Simulation summary

* α-quartz SiO2 in P3221, B on Si's site next to Hf on Si's site, in its lowest form at each charge: HSE06 hybrid DFT (remark: not checked against measurements) formation enthalpy change ΔHf of the defect (q = -1, EF = E_VBM) at -1.5% hydrostatic volumetric strain 28 meV, formation enthalpy change ΔHf of the defect (q = -1, EF = E_VBM) at +1.5% hydrostatic volumetric strain -30 meV, formation enthalpy change of the defect in charge state -1 with -2% equibiaxial strain in the (001) plane, Fermi energy at the valence-band edge 93 meV, formation enthalpy change of the defect in charge state -1 with +2% equibiaxial strain in the (001) plane, Fermi energy at the valence-band edge -101 meV, strain-induced shift in formation energy for the lowest-energy defect orientation, uniaxial stress along [100], -1% strain, q = -1, EF = E_VBM -35 meV, strain-induced shift in formation energy for the lowest-energy defect orientation, uniaxial stress along [100], +1% strain, q = -1, EF = E_VBM -77 meV
* 4H-SiC, substitutional magnesium on the silicon site adjacent to substitutional vanadium on the silicon site, in its lowest form at each charge: HSE06 hybrid DFT (remark: not checked against measurements) formation enthalpy change ΔHf of the defect (q = -1, EF = E_VBM) at -1.5% hydrostatic volumetric strain 208 meV, formation enthalpy change ΔHf of the defect (q = -1, EF = E_VBM) at +1.5% hydrostatic volumetric strain -206 meV, formation enthalpy change of the defect in charge state -1 with -2% equibiaxial strain in the (001) plane, Fermi energy at the valence-band edge 488 meV, formation enthalpy change of the defect in charge state -1 with +2% equibiaxial strain in the (001) plane, Fermi energy at the valence-band edge -706 meV, strain-induced shift in formation energy for the lowest-energy defect orientation, uniaxial stress along [100], -1% strain, q = -1, EF = E_VBM 42 meV, strain-induced shift in formation energy for the lowest-energy defect orientation, uniaxial stress along [100], +1% strain, q = -1, EF = E_VBM -162 meV
* bixbyite In2O3 in Ia-3, C on O's site next to Sn on In's site, in its lowest form at each charge: HSE06 hybrid DFT (remark: the pair may not be bound; the supercell may bias an open shell's anisotropy; not checked against measurements) formation enthalpy change ΔHf of the defect (q = +2, EF = E_VBM) at -1.5% hydrostatic volumetric strain 80 meV, formation enthalpy change ΔHf of the defect (q = +2, EF = E_VBM) at +1.5% hydrostatic volumetric strain -82 meV, ΔEf at -2% biaxial strain in the (001) plane, lowest-energy defect orientation, q = +2, EF = E_VBM -91 meV, ΔEf at +2% biaxial strain in the (001) plane, lowest-energy defect orientation, q = +2, EF = E_VBM -238 meV, strain-induced shift in formation energy for the lowest-energy defect orientation, uniaxial stress along [110], -1% strain, q = +2, EF = E_VBM -62 meV, strain-induced shift in formation energy for the lowest-energy defect orientation, uniaxial stress along [110], +1% strain, q = +2, EF = E_VBM -96 meV
* GaAs, substitutional silver on the gallium site (Ag_Ga), in its lowest form at each charge: HSE06 hybrid DFT hydrostatic strain-induced shift in formation energy for charge state q = 0 at ΔV/V = -1.5% 38 meV, hydrostatic strain-induced shift in formation energy for charge state q = 0 at ΔV/V = +1.5% -39 meV, ΔEf at -2% biaxial strain in the (001) plane, lowest-energy defect orientation, q = 0 -92 meV, ΔEf at +2% biaxial strain in the (001) plane, lowest-energy defect orientation, q = 0 -135 meV, ΔE_form (-1% strain, uniaxial stress ∥ [110], q = 0, most stable orientation) -16 meV
* HfSiO4 in I4_1/amd, yttrium–yttrium defect pair (Y_Hf–Y_Hf), in its lowest form at each charge: HSE06 hybrid DFT (remark: the supercell may bias an open shell's anisotropy; not checked against measurements) hydrostatic strain-induced shift in formation energy for charge state q = 0 at ΔV/V = -1.5% 407 meV, hydrostatic strain-induced shift in formation energy for charge state q = 0 at ΔV/V = +1.5% -404 meV, formation energy at -2% (001) biaxial strain relative to the unstrained crystal, q = 0 802 meV, formation energy at +2% (001) biaxial strain relative to the unstrained crystal, q = 0 -728 meV, ΔE_form (-1% strain, uniaxial stress ∥ [100], q = 0, most stable orientation) 136 meV, ΔE_form (+1% strain, uniaxial stress ∥ [100], q = 0, most stable orientation) -230 meV
* ZnSe, zinc vacancy defect (v_Zn), in its lowest form at each charge: HSE06 hybrid DFT (remark: not checked against measurements) formation enthalpy change ΔHf of the defect (q = -1, EF = E_VBM) at -1.5% hydrostatic volumetric strain -67 meV
* zincblende BN, silicon–vacancy defect pair (Si_B–v_N), in its lowest form at each charge: HSE06 hybrid DFT (remark: not checked against measurements) formation enthalpy change ΔHf of the defect (q = +1, EF = E_VBM) at -1.5% hydrostatic volumetric strain 139 meV, formation enthalpy change ΔHf of the defect (q = +1, EF = E_VBM) at +1.5% hydrostatic volumetric strain -142 meV, ΔEf at -2% biaxial strain in the (001) plane, lowest-energy defect orientation, q = +1, EF = E_VBM 213 meV, ΔEf at +2% biaxial strain in the (001) plane, lowest-energy defect orientation, q = +1, EF = E_VBM -252 meV, strain-induced shift in formation energy for the lowest-energy defect orientation, uniaxial stress along [110], -1% strain, q = +1, EF = E_VBM 30 meV, strain-induced shift in formation energy for the lowest-energy defect orientation, uniaxial stress along [110], +1% strain, q = +1, EF = E_VBM -137 meV
* rhombohedral perovskite LaAlO3, fluorine–magnesium defect pair (F_O–Mg_Al), in its lowest form at each charge: HSE06 hybrid DFT (remark: rough, as the host's stress is far from linear; the supercell may bias an open shell's anisotropy; not checked against measurements) formation enthalpy change ΔHf of the defect (q = +1, EF = E_VBM) at -1.5% hydrostatic volumetric strain 146 meV, formation enthalpy change ΔHf of the defect (q = +1, EF = E_VBM) at +1.5% hydrostatic volumetric strain -149 meV, formation enthalpy change of the defect in charge state +1 with +2% equibiaxial strain in the (001) plane, Fermi energy at the valence-band edge -336 meV, strain-induced shift in formation energy for the lowest-energy defect orientation, uniaxial stress along [100], -1% strain, q = +1, EF = E_VBM 126 meV, strain-induced shift in formation energy for the lowest-energy defect orientation, uniaxial stress along [100], +1% strain, q = +1, EF = E_VBM -3 meV
* alpha-Al2O3 in R-3c, interstitial silver atom (Ag_i), in its lowest form at each charge: HSE06 hybrid DFT (remark: the supercell may bias an open shell's anisotropy; not checked against measurements) formation enthalpy change ΔHf of the defect (q = +2, EF = E_VBM) at -1.5% hydrostatic volumetric strain 469 meV, formation enthalpy change ΔHf of the defect (q = +2, EF = E_VBM) at +1.5% hydrostatic volumetric strain -454 meV, formation enthalpy change of the defect in charge state +2 with -2% equibiaxial strain in the (001) plane, Fermi energy at the valence-band edge 814 meV, formation enthalpy change of the defect in charge state +2 with +2% equibiaxial strain in the (001) plane, Fermi energy at the valence-band edge -343 meV, strain-induced shift in formation energy for the lowest-energy defect orientation, uniaxial stress along [100], -1% strain, q = +2, EF = E_VBM 127 meV, strain-induced shift in formation energy for the lowest-energy defect orientation, uniaxial stress along [100], +1% strain, q = +2, EF = E_VBM -89 meV
* baddeleyite (ZrO2), chlorine–fluorine defect pair (Cl_O–F_i), in its lowest form at each charge: HSE06 hybrid DFT (remark: not checked against measurements) hydrostatic strain-induced shift in formation energy for charge state q = 0 at ΔV/V = -1.5% 152 meV, hydrostatic strain-induced shift in formation energy for charge state q = 0 at ΔV/V = +1.5% -143 meV, formation energy at -2% (001) biaxial strain relative to the unstrained crystal, q = 0 353 meV, formation energy at +2% (001) biaxial strain relative to the unstrained crystal, q = 0 -275 meV, formation energy change ΔE_form of the defect in charge state 0 (uniaxial stress ∥ [100], -1% strain) -2 meV, formation energy change ΔE_form of the defect in charge state 0 (uniaxial stress ∥ [100], +1% strain) 1 meV
* GaP, sulfur–vacancy defect pair (S_P–v_Ga), in its lowest form at each charge: HSE06 hybrid DFT (remark: not checked against measurements) formation enthalpy change ΔHf of the defect (q = -1, EF = E_VBM) at -1.5% hydrostatic volumetric strain -88 meV, formation enthalpy change ΔHf of the defect (q = -1, EF = E_VBM) at +1.5% hydrostatic volumetric strain 66 meV, ΔEf at +2% biaxial strain in the (001) plane, lowest-energy defect orientation, q = -1, EF = E_VBM -106 meV, strain-induced shift in formation energy for the lowest-energy defect orientation, uniaxial stress along [110], -1% strain, q = -1, EF = E_VBM -134 meV, strain-induced shift in formation energy for the lowest-energy defect orientation, uniaxial stress along [110], +1% strain, q = -1, EF = E_VBM -30 meV
* AlN, calcium–lithium defect pair (Ca_Al–Li_Al), in its lowest form at each charge: HSE06 hybrid DFT (remark: not checked against measurements) hydrostatic strain-induced shift in formation energy for charge state q = 0 at ΔV/V = -1.5% 272 meV, hydrostatic strain-induced shift in formation energy for charge state q = 0 at ΔV/V = +1.5% -280 meV, formation energy at -2% (001) biaxial strain relative to the unstrained crystal, q = 0 403 meV, formation energy at +2% (001) biaxial strain relative to the unstrained crystal, q = 0 -566 meV, ΔE_form (-1% strain, uniaxial stress ∥ [100], q = 0, most stable orientation) -42 meV, ΔE_form (+1% strain, uniaxial stress ∥ [100], q = 0, most stable orientation) -164 meV
* monoclinic HfO2, interstitial iron atom (Fe_i), in its lowest form at each charge: HSE06 hybrid DFT (remark: the supercell may bias an open shell's anisotropy; not checked against measurements) formation enthalpy change ΔHf of the defect (q = +1, EF = E_VBM) at -1.5% hydrostatic volumetric strain 123 meV, formation enthalpy change ΔHf of the defect (q = +1, EF = E_VBM) at +1.5% hydrostatic volumetric strain -134 meV, formation enthalpy change of the defect in charge state +1 with -2% equibiaxial strain in the (001) plane, Fermi energy at the valence-band edge 218 meV, formation enthalpy change of the defect in charge state +1 with +2% equibiaxial strain in the (001) plane, Fermi energy at the valence-band edge -228 meV, formation energy change ΔE_form at the VBM for defect charge +1 (uniaxial stress ∥ [100], -1% strain) 29 meV, formation energy change ΔE_form at the VBM for defect charge +1 (uniaxial stress ∥ [100], +1% strain) -33 meV
* GaN, arsenic–manganese defect pair (As_N–Mn_Ga), in its lowest form at each charge: HSE06 hybrid DFT (remark: not checked against measurements) formation enthalpy change ΔHf of the defect (q = -1, EF = E_VBM) at -1.5% hydrostatic volumetric strain 385 meV, formation enthalpy change ΔHf of the defect (q = -1, EF = E_VBM) at +1.5% hydrostatic volumetric strain -377 meV, formation enthalpy change of the defect in charge state -1 with -2% equibiaxial strain in the (001) plane, Fermi energy at the valence-band edge 771 meV, formation enthalpy change of the defect in charge state -1 with +2% equibiaxial strain in the (001) plane, Fermi energy at the valence-band edge -920 meV, strain-induced shift in formation energy for the lowest-energy defect orientation, uniaxial stress along [100], -1% strain, q = -1, EF = E_VBM 92 meV, strain-induced shift in formation energy for the lowest-energy defect orientation, uniaxial stress along [100], +1% strain, q = -1, EF = E_VBM -172 meV
* Ge, indium–hydrogen defect pair (In_Ge–H_i), in its lowest form at each charge: HSE06 hybrid DFT hydrostatic strain-induced shift in formation energy for charge state q = 0 at ΔV/V = -1.5% 141 meV, hydrostatic strain-induced shift in formation energy for charge state q = 0 at ΔV/V = +1.5% -139 meV, ΔEf at -2% biaxial strain in the (001) plane, lowest-energy defect orientation, q = 0 216 meV, ΔE_form (-1% strain, uniaxial stress ∥ [110], q = 0, most stable orientation) 49 meV
* zinc-blende CdTe in F-43m, vacancy of Te, in its lowest form at each charge: HSE06 hybrid DFT (remark: not checked against measurements) formation enthalpy change ΔHf of the defect (q = +2, EF = E_VBM) at -1.5% hydrostatic volumetric strain 140 meV, formation enthalpy change ΔHf of the defect (q = +2, EF = E_VBM) at +1.5% hydrostatic volumetric strain -141 meV, ΔEf at -2% biaxial strain in the (001) plane, lowest-energy defect orientation, q = +2, EF = E_VBM 223 meV, ΔEf at +2% biaxial strain in the (001) plane, lowest-energy defect orientation, q = +2, EF = E_VBM 34 meV, strain-induced shift in formation energy for the lowest-energy defect orientation, uniaxial stress along [110], -1% strain, q = +2, EF = E_VBM 110 meV, strain-induced shift in formation energy for the lowest-energy defect orientation, uniaxial stress along [110], +1% strain, q = +2, EF = E_VBM 12 meV
* ordered Hf0.5Zr0.5O2 in Pc, yttrium–vacancy defect pair (Y_Hf–v_O), an ordered alloy, in its lowest form at each charge: HSE06 hybrid DFT (remark: the supercell may bias an open shell's anisotropy; not checked against measurements) hydrostatic strain-induced shift in formation energy for charge state q = 0 at ΔV/V = -1.5% 88 meV, hydrostatic strain-induced shift in formation energy for charge state q = 0 at ΔV/V = +1.5% -90 meV, formation energy at -2% (001) biaxial strain relative to the unstrained crystal, q = 0 93 meV, formation energy at +2% (001) biaxial strain relative to the unstrained crystal, q = 0 -124 meV, formation energy change ΔE_form of the defect in charge state 0 (uniaxial stress ∥ [100], -1% strain) 14 meV, formation energy change ΔE_form of the defect in charge state 0 (uniaxial stress ∥ [100], +1% strain) -17 meV
* CuAu-I ordered InGaAs2 in P-4m2, Fe on Ga's site, an ordered alloy, in its lowest form at each charge: HSE06 hybrid DFT (remark: not checked against measurements) hydrostatic strain-induced shift in formation energy for charge state q = 0 at ΔV/V = -1.5% -6 meV, hydrostatic strain-induced shift in formation energy for charge state q = 0 at ΔV/V = +1.5% 5 meV, formation energy at -2% (001) biaxial strain relative to the unstrained crystal, q = 0 6 meV, formation energy at +2% (001) biaxial strain relative to the unstrained crystal, q = 0 -18 meV, strain-induced change in defect formation energy relative to the unstrained cell, -1% strain under uniaxial stress along [100] of the tetragonal cell, charge 0 2 meV, strain-induced change in defect formation energy relative to the unstrained cell, +1% strain under uniaxial stress along [100] of the tetragonal cell, charge 0 -4 meV
* beta-Ga2O3 in C2/m, Be on Ga's site next to Si on Ga's site, in its lowest form at each charge: HSE06 hybrid DFT (remark: the supercell may bias an open shell's anisotropy; not checked against measurements) formation enthalpy change ΔHf of the defect (q = +1, EF = E_VBM) at -1.5% hydrostatic volumetric strain -188 meV, formation enthalpy change ΔHf of the defect (q = +1, EF = E_VBM) at +1.5% hydrostatic volumetric strain 172 meV, formation enthalpy change of the defect in charge state +1 with -2% equibiaxial strain in the (001) plane, Fermi energy at the valence-band edge -411 meV, formation enthalpy change of the defect in charge state +1 with +2% equibiaxial strain in the (001) plane, Fermi energy at the valence-band edge 484 meV, formation energy change ΔE_form at the VBM for defect charge +1 (uniaxial stress ∥ [100], -1% strain) -39 meV, formation energy change ΔE_form at the VBM for defect charge +1 (uniaxial stress ∥ [100], +1% strain) 38 meV
* rutile GeO2 in P42/mnm, As on Ge's site next to Si on Ge's site, in its lowest form at each charge: HSE06 hybrid DFT (remark: not checked against measurements) formation enthalpy change ΔHf of the defect (q = -1, EF = E_VBM) at -1.5% hydrostatic volumetric strain 135 meV, formation enthalpy change ΔHf of the defect (q = -1, EF = E_VBM) at +1.5% hydrostatic volumetric strain -133 meV, formation enthalpy change of the defect in charge state -1 with -2% equibiaxial strain in the (001) plane, Fermi energy at the valence-band edge 184 meV, formation enthalpy change of the defect in charge state -1 with +2% equibiaxial strain in the (001) plane, Fermi energy at the valence-band edge -144 meV, formation energy change ΔE_form at the VBM for defect charge -1 (uniaxial stress ∥ [100], -1% strain) 28 meV, formation energy change ΔE_form at the VBM for defect charge -1 (uniaxial stress ∥ [100], +1% strain) -18 meV
* diamond (C), beryllium–silicon defect pair (Be_C–Si_C), in its lowest form at each charge: HSE06 hybrid DFT (remark: the pair may not be bound) formation enthalpy change ΔHf of the defect (q = -2, EF = E_VBM) at -1.5% hydrostatic volumetric strain 555 meV, formation enthalpy change ΔHf of the defect (q = -2, EF = E_VBM) at +1.5% hydrostatic volumetric strain -548 meV, ΔEf at -2% biaxial strain in the (001) plane, lowest-energy defect orientation, q = -2, EF = E_VBM 1008 meV, ΔEf at +2% biaxial strain in the (001) plane, lowest-energy defect orientation, q = -2, EF = E_VBM -1795 meV, strain-induced shift in formation energy for the lowest-energy defect orientation, uniaxial stress along [110], -1% strain, q = -2, EF = E_VBM 206 meV, strain-induced shift in formation energy for the lowest-energy defect orientation, uniaxial stress along [110], +1% strain, q = -2, EF = E_VBM -455 meV
* bixbyite Y2O3, substitutional scandium on the yttrium site (Sc_Y), in its lowest form at each charge: HSE06 hybrid DFT (remark: the supercell may bias an open shell's anisotropy; not checked against measurements) formation enthalpy change ΔHf of the defect (q = -1, EF = E_VBM) at -1.5% hydrostatic volumetric strain -64 meV, formation enthalpy change ΔHf of the defect (q = -1, EF = E_VBM) at +1.5% hydrostatic volumetric strain 59 meV, ΔEf at -2% biaxial strain in the (001) plane, lowest-energy defect orientation, q = -1, EF = E_VBM -113 meV, ΔEf at +2% biaxial strain in the (001) plane, lowest-energy defect orientation, q = -1, EF = E_VBM 30 meV, strain-induced shift in formation energy for the lowest-energy defect orientation, uniaxial stress along [110], -1% strain, q = -1, EF = E_VBM -41 meV, strain-induced shift in formation energy for the lowest-energy defect orientation, uniaxial stress along [110], +1% strain, q = -1, EF = E_VBM -12 meV
* cubic BAs in F-43m, beryllium–carbon defect pair (Be_B–C_As), in its lowest form at each charge: HSE06 hybrid DFT (remark: not checked against measurements) hydrostatic strain-induced shift in formation energy for charge state q = 0 at ΔV/V = -1.5% -138 meV, hydrostatic strain-induced shift in formation energy for charge state q = 0 at ΔV/V = +1.5% 126 meV, ΔEf at -2% biaxial strain in the (001) plane, lowest-energy defect orientation, q = 0 -370 meV, ΔE_form (-1% strain, uniaxial stress ∥ [110], q = 0, most stable orientation) -105 meV, ΔE_form (+1% strain, uniaxial stress ∥ [110], q = 0, most stable orientation) 46 meV
* Si, platinum–carbon defect pair (Pt_Si–C_i), in its lowest form at each charge: HSE06 hybrid DFT formation enthalpy change ΔHf of the defect (q = -1, EF = E_VBM) at -1.5% hydrostatic volumetric strain 3 meV, formation enthalpy change ΔHf of the defect (q = -1, EF = E_VBM) at +1.5% hydrostatic volumetric strain -4 meV, ΔEf at -2% biaxial strain in the (001) plane, lowest-energy defect orientation, q = -1, EF = E_VBM -672 meV, ΔEf at +2% biaxial strain in the (001) plane, lowest-energy defect orientation, q = -1, EF = E_VBM -480 meV, strain-induced shift in formation energy for the lowest-energy defect orientation, uniaxial stress along [110], -1% strain, q = -1, EF = E_VBM -213 meV, strain-induced shift in formation energy for the lowest-energy defect orientation, uniaxial stress along [110], +1% strain, q = -1, EF = E_VBM -161 meV